Relaxed structures from a DFT study of In on Ge's site at the perfect screw dislocation in Ge (Fd-3m)

They can include metastable forms and reference structures, such as a clean host or a free molecule. Learned potentials proposed many of the starting structures, and made any amorphous part.

The defect in the dipole's cell (Ge575In), relaxed in r2SCAN:
576
Lattice="21.2816 -19.7002 2.0054 20.7081 19.7002 -2.014 0 0 16.0607" pbc="T T T"
Ge 30.172 10.251 -1
Ge 27.836 9.482 -0.772
Ge 13.868 6.901 -0.662
Ge 13.872 9.36 -0.729
Ge 25.523 6.194 -0.558
Ge 16.188 10.208 -0.585
Ge 23.174 10.288 -0.566
Ge 16.185 12.67 -0.554
Ge 25.486 13.594 -0.606
Ge 18.554 6.139 -0.489
Ge 20.867 6.983 -0.478
Ge 20.856 9.445 -0.524
Ge 23.166 12.751 -0.515
Ge 18.499 13.511 -0.475
Ge 18.587 3.68 -0.342
Ge 18.475 15.971 -0.339
Ge 20.781 16.825 -0.314
Ge 20.719 19.281 -0.057
Ge 14.19 -0.475 0.048
Ge 16.447 0.377 -0.034
Ge 40.81 0.404 -0.001
Ge 5.839 0.471 0.085
Ge 25.761 -3.661 0.409
Ge 14.115 -2.94 0.374
Ge 30.007 0.582 0.402
Ge 5.715 2.92 0.373
Ge 36.089 3.655 0.405
Ge 28.076 -2.805 0.544
Ge 33.795 2.784 0.549
Ge 8.048 3.67 0.629
Ge 11.826 -6.297 0.749
Ge 11.836 -3.876 0.668
Ge 8.047 6.148 0.731
Ge 30.465 -6.976 0.866
Ge 31.349 6.972 0.885
Ge 10.362 9.415 1.008
Ge 31.358 9.434 0.956
Ge 9.472 -6.988 1.086
Ge 10.361 6.949 1.09
Ge 32.788 -6.192 1.234
Ge 28.988 6.306 1.236
Ge 12.702 10.178 1.24
Ge 32.777 -3.723 1.306
Ge 28.978 3.892 1.32
Ge 26.675 10.295 1.287
Ge 26.673 12.763 1.348
Ge 7.065 -2.775 1.439
Ge 12.754 2.797 1.403
Ge 15.052 6.104 1.394
Ge 17.362 9.403 1.439
Ge 24.349 9.475 1.424
Ge 15.013 13.484 1.444
Ge 15.072 3.642 1.548
Ge 22.041 6.17 1.537
Ge 17.371 6.942 1.491
Ge 24.356 7.013 1.459
Ge 19.679 10.245 1.483
Ge 19.669 12.705 1.526
Ge 21.982 13.548 1.517
Ge 4.75 -3.638 1.562
Ge 35.101 -2.931 1.576
Ge 26.707 2.924 1.599
Ge 10.755 -0.568 1.674
Ge 19.76 2.857 1.701
Ge 22.065 3.707 1.678
Ge 21.951 16.007 1.662
Ge 35.028 -0.474 1.886
Ge 26.595 0.456 1.932
Ge 17.539 -0.455 2.034
Ge 24.348 -0.399 2.01
Ge 2.292 0.44 1.986
Ge 12.972 0.369 1.963
Ge 19.839 0.401 1.981
Ge 37.332 0.375 1.998
Ge 6.977 -0.34 2.114
Ge 20.04 -16.84 2.275
Ge 22.345 -15.985 2.296
Ge 22.238 -3.699 2.303
Ge 17.596 -2.913 2.278
Ge 24.542 -2.846 2.346
Ge 22.322 -13.525 2.433
Ge 19.958 -6.997 2.44
Ge 22.271 -6.156 2.449
Ge 15.288 -3.755 2.383
Ge 37.263 2.827 2.357
Ge 4.545 3.741 2.386
Ge 17.666 -12.751 2.477
Ge 24.636 -12.685 2.509
Ge 17.655 -10.294 2.531
Ge 24.636 -10.223 2.543
Ge 19.971 -9.456 2.484
Ge 15.302 -6.214 2.525
Ge 15.352 -13.587 2.575
Ge 26.959 -6.919 2.615
Ge 10.626 -2.893 2.615
Ge 12.986 -9.497 2.738
Ge 26.953 -9.379 2.683
Ge 12.989 -7.046 2.743
Ge 29.31 -3.643 2.679
Ge 32.555 3.656 2.67
Ge 29.297 -6.12 2.807
Ge 9.202 3.006 2.762
Ge 32.545 6.12 2.814
Ge 9.105 0.597 3.047
Ge 30.053 0.637 2.973
Ge 30.174 10.27 3.022
Ge 33.989 -7.073 3.234
Ge 8.299 -6.129 3.165
Ge 30.194 3.042 3.241
Ge 11.551 6.111 3.168
Ge 8.316 -3.655 3.284
Ge 31.626 -2.887 3.326
Ge 11.554 3.641 3.314
Ge 27.833 7.046 3.299
Ge 13.87 9.385 3.296
Ge 27.838 9.499 3.281
Ge 13.877 6.922 3.363
Ge 16.191 10.214 3.431
Ge 23.171 10.28 3.447
Ge 25.483 13.581 3.397
Ge 18.546 6.131 3.524
Ge 25.517 6.208 3.467
Ge 20.862 6.977 3.534
Ge 20.853 9.438 3.488
Ge 16.184 12.674 3.462
Ge 23.164 12.741 3.497
Ge 18.498 13.516 3.543
Ge 36.278 -3.754 3.58
Ge 3.546 -2.835 3.63
Ge 16.264 2.815 3.615
Ge 25.534 3.748 3.595
Ge 38.588 -2.91 3.692
Ge 23.23 2.896 3.711
Ge 18.575 3.669 3.67
Ge 18.473 15.977 3.68
Ge 20.779 16.827 3.705
Ge 38.556 -0.451 3.944
Ge 27.941 -0.332 3.881
Ge 3.383 -0.39 3.983
Ge 20.987 -0.422 4.026
Ge 16.309 0.368 3.988
Ge 23.261 0.44 4
Ge 33.971 0.376 4.005
Ge 40.851 0.403 3.995
Ge 20.711 19.282 3.99
Ge 13.989 -0.49 4.098
Ge 5.641 0.46 4.064
Ge 23.523 -16.806 4.276
Ge 18.866 -16.026 4.321
Ge 18.764 -3.732 4.303
Ge 21.068 -2.878 4.279
Ge 31.746 -0.559 4.278
Ge 18.79 -6.19 4.441
Ge 25.746 -3.637 4.419
Ge 14.113 -2.939 4.388
Ge 5.714 2.923 4.39
Ge 36.07 3.645 4.43
Ge 18.837 -13.564 4.463
Ge 25.81 -13.502 4.52
Ge 21.153 -12.72 4.453
Ge 21.145 -10.258 4.494
Ge 23.463 -9.416 4.536
Ge 16.476 -7.028 4.52
Ge 23.457 -6.952 4.482
Ge 28.062 -2.774 4.533
Ge 14.168 -12.781 4.629
Ge 16.481 -9.487 4.554
Ge 25.776 -6.107 4.578
Ge 11.78 -3.687 4.645
Ge 33.75 2.802 4.579
Ge 28.13 -12.686 4.693
Ge 14.166 -10.327 4.697
Ge 28.132 -10.228 4.706
Ge 7.993 3.86 4.683
Ge 11.782 -6.167 4.751
Ge 8.003 6.279 4.761
Ge 30.469 -6.983 4.883
Ge 31.353 6.959 4.89
Ge 30.461 -9.445 4.961
Ge 10.367 9.428 5.021
Ge 31.355 9.424 4.967
Ge 9.466 -6.964 5.114
Ge 10.358 6.967 5.097
Ge 32.825 -6.294 5.215
Ge 32.828 -3.87 5.281
Ge 29.029 6.178 5.253
Ge 12.698 10.205 5.273
Ge 26.654 10.327 5.308
Ge 7.076 -2.816 5.42
Ge 29.033 3.707 5.354
Ge 15.054 6.083 5.409
Ge 24.341 9.478 5.443
Ge 26.655 12.78 5.372
Ge 12.765 2.758 5.451
Ge 17.37 6.936 5.508
Ge 24.343 7.017 5.479
Ge 17.364 9.4 5.453
Ge 19.682 10.243 5.497
Ge 19.675 12.705 5.539
Ge 15.016 13.486 5.464
Ge 21.991 13.551 5.53
Ge 4.756 -3.659 5.564
Ge 35.109 -2.937 5.591
Ge 26.706 2.928 5.607
Ge 15.082 3.616 5.57
Ge 22.03 6.175 5.554
Ge 9.073 0.551 5.688
Ge 19.751 2.859 5.715
Ge 22.056 3.715 5.693
Ge 21.962 16.012 5.674
Ge 35.178 -0.472 5.925
Ge 26.802 0.475 5.897
Ge 17.53 -0.458 6.004
Ge 6.859 -0.388 5.978
Ge 24.492 -0.386 6.005
Ge 19.809 0.402 5.977
Ge 37.442 0.373 6.004
Ge 12.853 0.324 6.129
Ge 2.298 0.438 6.056
Ge 20.052 -16.842 6.287
Ge 22.356 -15.993 6.308
Ge 22.248 -3.688 6.321
Ge 17.587 -2.913 6.285
Ge 22.33 -13.532 6.448
Ge 15.282 -3.76 6.403
Ge 24.558 -2.835 6.372
Ge 37.278 2.818 6.364
Ge 4.544 3.741 6.4
Ge 17.659 -12.756 6.496
Ge 24.645 -12.691 6.525
Ge 17.652 -10.295 6.547
Ge 19.97 -9.454 6.503
Ge 19.962 -6.994 6.459
Ge 15.3 -6.218 6.532
Ge 22.278 -6.15 6.466
Ge 15.34 -13.594 6.599
Ge 24.636 -10.231 6.558
Ge 26.954 -6.949 6.624
Ge 9.203 2.874 6.629
Ge 12.978 -9.494 6.723
Ge 26.961 -9.415 6.691
Ge 12.978 -7.034 6.708
Ge 29.27 -3.66 6.667
Ge 32.507 3.638 6.713
Ge 29.277 -6.132 6.816
Ge 10.628 -3.021 6.779
Ge 32.522 6.113 6.834
Ge 31.714 -0.612 6.922
Ge 30.171 10.255 7.033
Ge 10.725 -0.611 7.063
Ge 8.278 -6.124 7.192
Ge 31.624 -3.025 7.208
Ge 11.53 6.108 7.174
Ge 33.979 -7.038 7.285
Ge 8.276 -3.655 7.334
Ge 11.513 3.634 7.297
Ge 27.829 7.044 7.262
Ge 13.876 9.354 7.296
Ge 27.833 9.492 7.265
Ge 30.186 2.895 7.366
Ge 13.87 6.897 7.366
Ge 16.188 10.208 7.444
Ge 25.486 13.596 7.428
Ge 18.553 6.14 7.543
Ge 25.518 6.201 7.473
Ge 20.856 9.446 7.509
Ge 23.173 10.289 7.467
Ge 16.186 12.671 7.477
Ge 23.166 12.752 7.518
Ge 36.281 -3.756 7.596
Ge 3.568 -2.839 7.637
Ge 16.283 2.823 7.645
Ge 25.535 3.742 7.613
Ge 20.866 6.985 7.555
Ge 18.501 13.509 7.555
Ge 38.586 -2.91 7.714
Ge 23.228 2.895 7.717
Ge 18.586 3.68 7.691
Ge 18.476 15.969 7.693
Ge 20.782 16.823 7.715
Ge 33.844 0.316 7.881
Ge 38.543 -0.455 7.995
Ge 3.528 -0.391 8.008
Ge 20.976 -0.421 8.013
Ge 27.835 -0.387 8.013
Ge 16.445 0.377 8.001
Ge 23.274 0.435 7.964
Ge 40.821 0.404 8.027
Ge 20.724 19.279 7.972
Ge 14.188 -0.475 8.081
Ge 5.844 0.471 8.115
Ge 23.519 -16.804 8.303
Ge 18.873 -16.023 8.329
Ge 18.758 -3.727 8.315
Ge 21.064 -2.877 8.291
Ge 30.046 0.566 8.265
Ge 25.752 -3.662 8.437
Ge 14.115 -2.939 8.406
Ge 5.717 2.92 8.403
Ge 36.068 3.618 8.432
Ge 18.841 -13.565 8.475
Ge 25.813 -13.501 8.545
Ge 21.155 -12.722 8.462
Ge 21.145 -10.262 8.507
Ge 23.462 -9.421 8.549
Ge 16.466 -7.03 8.536
Ge 23.454 -6.961 8.497
Ge 18.782 -6.189 8.455
Ge 14.147 -12.777 8.647
Ge 16.473 -9.491 8.571
Ge 25.774 -6.125 8.59
Ge 28.069 -2.816 8.579
Ge 33.752 2.753 8.56
Ge 14.146 -10.308 8.709
Ge 11.836 -3.875 8.7
Ge 8.049 3.67 8.658
Ge 28.125 -12.665 8.76
Ge 28.129 -10.212 8.752
Ge 11.826 -6.295 8.781
Ge 8.047 6.149 8.76
Ge 30.466 -6.973 8.894
Ge 31.35 6.969 8.915
Ge 30.465 -9.439 8.977
Ge 10.361 9.417 9.036
Ge 31.358 9.431 8.987
Ge 9.472 -6.984 9.119
Ge 10.361 6.95 9.119
Ge 32.787 -6.182 9.241
Ge 32.781 -3.709 9.331
Ge 28.989 3.862 9.33
Ge 28.994 6.282 9.25
Ge 12.702 10.177 9.256
Ge 26.675 10.296 9.324
Ge 12.754 2.798 9.434
Ge 15.051 6.105 9.426
Ge 26.673 12.764 9.383
Ge 7.065 -2.774 9.471
Ge 17.37 6.943 9.523
Ge 24.356 7.015 9.493
Ge 17.361 9.404 9.47
Ge 24.348 9.476 9.457
Ge 19.677 10.246 9.515
Ge 15.01 13.486 9.472
Ge 21.98 13.548 9.549
Ge 4.75 -3.637 9.596
Ge 35.109 -2.938 9.607
Ge 26.71 2.92 9.619
Ge 15.072 3.643 9.581
Ge 22.041 6.171 9.57
Ge 19.667 12.706 9.559
Ge 10.755 -0.567 9.707
Ge 19.762 2.858 9.734
Ge 22.068 3.709 9.712
Ge 21.949 16.007 9.694
Ge 35.006 -0.487 9.905
Ge 26.638 0.454 9.946
Ge 24.379 -0.398 10.026
Ge 2.296 0.439 10.015
Ge 12.97 0.37 9.995
Ge 19.84 0.402 10.017
Ge 37.32 0.369 10.003
Ge 17.54 -0.455 10.069
Ge 6.977 -0.339 10.146
Ge 20.041 -16.841 10.306
Ge 22.346 -15.985 10.327
Ge 22.241 -3.699 10.333
Ge 17.596 -2.913 10.31
Ge 15.288 -3.756 10.415
Ge 24.547 -2.846 10.38
Ge 37.252 2.817 10.389
Ge 4.545 3.739 10.416
Ge 22.322 -13.527 10.464
Ge 17.654 -12.77 10.508
Ge 24.636 -12.686 10.54
Ge 19.965 -9.464 10.515
Ge 19.956 -7.003 10.469
Ge 22.27 -6.159 10.479
Ge 15.333 -13.612 10.603
Ge 17.647 -10.306 10.56
Ge 24.635 -10.226 10.573
Ge 26.958 -6.924 10.646
Ge 15.301 -6.215 10.556
Ge 10.625 -2.893 10.647
Ge 26.952 -9.382 10.713
Ge 29.315 -3.657 10.709
Ge 32.546 3.633 10.702
Ge 12.985 -9.499 10.77
Ge 12.988 -7.048 10.774
Ge 29.295 -6.129 10.838
Ge 9.202 3.007 10.793
Ge 32.543 6.103 10.841
Ge 30.11 0.59 10.867
Ge 9.105 0.598 11.079
Ge 30.176 10.263 11.054
Ge 33.988 -7.075 11.246
Ge 8.299 -6.129 11.198
Ge 30.195 2.99 11.244
Ge 11.55 6.113 11.199
Ge 8.315 -3.654 11.316
Ge 31.633 -2.907 11.34
Ge 11.553 3.642 11.345
Ge 27.846 7.02 11.325
Ge 13.865 9.394 11.324
Ge 27.843 9.481 11.308
Ge 13.874 6.929 11.392
Ge 25.481 13.581 11.429
Ge 25.523 6.201 11.496
Ge 20.852 9.438 11.52
Ge 16.188 10.216 11.461
Ge 23.17 10.28 11.479
Ge 16.178 12.676 11.493
Ge 23.163 12.741 11.529
Ge 36.272 -3.752 11.622
Ge 16.265 2.817 11.647
Ge 25.544 3.742 11.624
Ge 18.546 6.132 11.555
Ge 20.862 6.977 11.566
Ge 18.493 13.519 11.573
Ge 38.584 -2.912 11.72
Ge 3.544 -2.834 11.662
Ge 23.239 2.893 11.74
Ge 18.576 3.67 11.701
Ge 18.467 15.98 11.712
Ge 20.773 16.828 11.736
Ge 27.997 -0.343 11.884
Ge 38.544 -0.453 11.962
Ge 3.381 -0.39 12.016
Ge 33.954 0.345 12.023
Ge 16.308 0.369 12.021
Ge 23.292 0.436 12.025
Ge 40.841 0.4 12.015
Ge 20.697 19.282 12.018
Ge 13.989 -0.49 12.129
Ge 21.008 -0.422 12.053
Ge 5.639 0.459 12.096
Ge 31.727 -0.587 12.212
Ge 23.523 -16.808 12.307
Ge 18.857 -16.032 12.349
Ge 18.767 -3.733 12.333
Ge 21.073 -2.879 12.31
Ge 25.758 -3.641 12.45
Ge 14.113 -2.94 12.419
Ge 5.713 2.922 12.421
Ge 18.832 -13.57 12.494
Ge 25.809 -13.504 12.55
Ge 21.148 -12.724 12.482
Ge 21.141 -10.262 12.524
Ge 16.476 -7.032 12.55
Ge 23.455 -6.956 12.511
Ge 18.791 -6.193 12.471
Ge 36.053 3.631 12.464
Ge 16.479 -9.493 12.585
Ge 23.46 -9.42 12.565
Ge 25.774 -6.113 12.608
Ge 28.079 -2.786 12.572
Ge 33.734 2.774 12.616
Ge 14.163 -12.793 12.66
Ge 28.13 -12.689 12.723
Ge 14.164 -10.336 12.727
Ge 28.13 -10.232 12.737
Ge 11.78 -3.689 12.676
Ge 7.992 3.859 12.714
Ge 11.782 -6.169 12.782
Ge 8.002 6.278 12.792
Ge 30.468 -6.988 12.917
Ge 31.358 6.943 12.922
Ge 30.458 -9.449 12.991
Ge 31.356 9.412 12.997
Ge 9.466 -6.969 13.144
Ge 10.356 6.967 13.128
Ge 10.365 9.428 13.053
Ge 32.832 -6.315 13.231
Ge 32.827 -3.904 13.304
Ge 29.042 6.143 13.279
Ge 12.695 10.209 13.307
Ge 26.658 10.317 13.333
Ge 29.05 3.662 13.392
Ge 15.05 6.088 13.439
Ge 26.656 12.773 13.399
Ge 7.074 -2.816 13.452
Ge 12.764 2.758 13.48
Ge 17.369 6.937 13.538
Ge 24.349 7.011 13.508
Ge 17.361 9.401 13.484
Ge 24.343 9.473 13.471
Ge 19.68 10.244 13.528
Ge 15.011 13.487 13.496
Ge 4.755 -3.658 13.596
Ge 35.094 -2.927 13.629
Ge 26.713 2.919 13.636
Ge 15.08 3.62 13.599
Ge 22.034 6.172 13.583
Ge 19.671 12.707 13.569
Ge 21.988 13.552 13.56
Ge 9.072 0.551 13.72
Ge 19.755 2.858 13.743
Ge 22.061 3.712 13.722
Ge 21.959 16.013 13.704
Ge 26.85 0.469 13.922
Ge 17.537 -0.459 14.031
Ge 35.166 -0.455 13.982
Ge 6.857 -0.388 14.01
Ge 24.527 -0.39 14.033
Ge 19.819 0.401 14.001
Ge 37.434 0.37 14.022
Ge 2.288 0.437 14.086
Ge 12.852 0.323 14.159
Ge 20.045 -16.847 14.316
Ge 22.349 -15.998 14.336
Ge 17.588 -2.914 14.314
Ge 15.283 -3.762 14.432
Ge 22.255 -3.688 14.351
Ge 24.568 -2.839 14.402
Ge 37.275 2.817 14.396
Ge 4.541 3.739 14.43
Ge 22.325 -13.539 14.477
Ge 17.654 -12.761 14.527
Ge 19.969 -9.457 14.533
Ge 19.963 -6.996 14.489
Ge 22.279 -6.151 14.496
Ge 15.335 -13.605 14.632
Ge 24.638 -12.7 14.554
Ge 17.65 -10.299 14.578
Ge 24.628 -10.244 14.587
Ge 15.3 -6.221 14.561
Ge 26.95 -9.435 14.722
Ge 12.979 -7.039 14.738
Ge 26.938 -6.975 14.653
Ge 29.269 -3.706 14.71
Ge 9.202 2.874 14.66
Ge 12.978 -9.5 14.753
Ge 29.253 -6.163 14.85
Ge 10.627 -3.022 14.808
Ge 32.495 3.614 14.769
In 31.671 -0.594 14.917
Ge 32.521 6.095 14.87
Ge 10.724 -0.612 15.093
Ge 8.278 -6.127 15.221
Ge 31.619 -3.13 15.237
Ge 11.53 6.107 15.205
Ge 33.974 -7.035 15.32
Ge 11.513 3.634 15.327
Ge 27.836 7.03 15.287
Ge 8.276 -3.657 15.363
Ge 30.164 2.878 15.451
Ge 36.273 -3.754 15.626
Ge 25.54 3.734 15.644
Ge 38.578 -2.907 15.747
Ge 3.565 -2.838 15.667
Ge 16.282 2.823 15.672
Ge 23.231 2.891 15.746
Ge 38.528 -0.451 16.026
Ge 3.521 -0.39 16.037
Ge 20.983 -0.422 16.038
Ge 23.285 0.431 15.986
Ge 33.881 0.365 15.98
Ge 27.825 -0.364 16.086
Ge 23.515 -16.806 16.333
Ge 18.759 -3.727 16.344
Ge 21.066 -2.878 16.319
Ge 18.869 -16.023 16.358
Ge 18.841 -13.564 16.506
Ge 21.154 -12.722 16.492
Ge 21.145 -10.262 16.538
Ge 23.454 -6.96 16.529
Ge 18.783 -6.189 16.485
Ge 25.81 -13.503 16.575
Ge 16.473 -9.492 16.601
Ge 23.461 -9.421 16.579
Ge 16.467 -7.031 16.566
Ge 25.773 -6.126 16.619
Ge 14.146 -12.781 16.681
Ge 14.145 -10.311 16.74
Ge 28.123 -12.668 16.792
Ge 28.127 -10.216 16.784
Ge 30.463 -9.442 17.012
